At the SCAN level, strontium calcium magnesium oxide (SrCaMg4O6) (#5) (remark: doubtful: it includes the strain energy of another functional's geometry) shows a mixing energy relative to SrCa5O6 and SrMg5O6 in the C2/m structure of 45.02 meV per atom.
At the vdW-DF-cx level, SrCa2Mg3O6 (C2/m) (remark: doubtful: it includes the strain energy of another functional's geometry) shows a mixing energy relative to SrCa5O6 and SrMg5O6 in the C2/m structure of 47.63 meV per atom.